DFT results

Crystal  Case  Method  Remark  Result
anatase-type TiO2 doped with 1 Ti-site Ga and 1 O-site Cl per 8 formula units  energetically preferred among sampled configurations, mechanically free, P1 structure  DFT-PBEsol  not checked against measurements  min. optical phonon freq. at Γ (24 atoms/cell, no NAC) 46 cm-1; frequency of the highest zone-center optical mode (24 atoms per cell, no LO/TO splitting) 834 cm-1
perovskite SrHfO3  (001) film at -2% biaxial strain, space group P21/m  DFT-PBEsol  not checked against measurements  min. optical phonon freq. at Γ (20 atoms/cell, no NAC) 78 cm-1; frequency of the highest zone-center optical mode (20 atoms per cell, no LO/TO splitting) 838 cm-1
rutile TiO2 with 1 Zn for Ti and 1 O vacancy in 16 formula units  lowest arrangement found, stress-free, space group Cm  DFT-PBEsol  not checked against measurements  min. optical phonon freq. at Γ (47 atoms/cell, no NAC) 52 cm-1; frequency of the highest zone-center optical mode (47 atoms per cell, no LO/TO splitting) 849 cm-1
Ba-substituted rocksalt MgO (2 Ba_Mg per 16-f.u. cell)  one quasi-random cell, stress-free, space group Fmm2  DFT-PBEsol  not checked against measurements; the rock-salt cell is partly reconstructed  min. optical phonon freq. at Γ (32 atoms/cell, no NAC) 76 cm-1; frequency of the highest zone-center optical mode (32 atoms per cell, no LO/TO splitting) 585 cm-1
perovskite-type BaTiO3  (001) film at +2% biaxial strain, space group Amm2  DFT-PBEsol  not checked against measurements  min. optical phonon freq. at Γ (20 atoms/cell, no NAC) 98 cm-1; frequency of the highest zone-center optical mode (20 atoms per cell, no LO/TO splitting) 767 cm-1
perovskite-type SrTiO3 in which barium replaces 4 of the strontium atoms in 8 formula units  one quasi-random cell, (001) film at 0% biaxial strain, space group Cc  DFT-PBEsol  not checked against measurements; for one orientation of the dopants  min. optical phonon freq. at Γ (40 atoms/cell, no NAC) 91 cm-1; frequency of the highest zone-center optical mode (40 atoms per cell, no LO/TO splitting) 798 cm-1
Zr-doped anatase TiO2 (1 Zr replacing Ti per 8 f.u.)  (001)-oriented film under 0% biaxial strain, space group P-42m  DFT-PBEsol  not checked against measurements  min. optical phonon freq. at Γ (24 atoms/cell, no NAC) 56 cm-1; frequency of the highest zone-center optical mode (24 atoms per cell, no LO/TO splitting) 830 cm-1
rock-salt MgO  (001) film at +2% biaxial strain, space group I4/mmm  DFT-PBEsol  not checked against measurements  min. optical phonon freq. at Γ (16 atoms/cell, no NAC) 242 cm-1; frequency of the highest zone-center optical mode (16 atoms per cell, no LO/TO splitting) 552 cm-1